| formula | symmetry | system | method | remark | result |
|---|---|---|---|---|---|
| tetragonal Au₃BaSi | I4mm | - | PET-OMat-S (machine-learned potential) | - | shear modulus (Hill average) 19.15 GPa; Young's modulus (Hill average) 52.64 GPa; elastic constant C11 109.7 GPa; elastic constant C12 38.64 GPa; elastic constant C13 62.34 GPa; elastic constant C33 82.49 GPa |
| monoclinic VCaF₅ | C2/c | - | SCAN | - | largest spin moment on one atom 1.825 μB |
| Be17Hf2 | R-3m | Ta substituting for Hf, 1 in 4 | r2SCAN | - | lattice constant a 7.436 Å; lattice constant c 10.84 Å; mean distance from the doped site to its 19 nearest neighbours 2.718 Å; change in volume per atom -1.366 % |
| tetragonal AlGaIn₂Te₄ | I4̄2m | substitutional lead on the indium site (Pb_{In}), 1 of 8 replaced | optB88-vdW | doubtful: the cell's symmetry or starting geometry may have kept it from a lower structure | substitution energy 0.4 eV |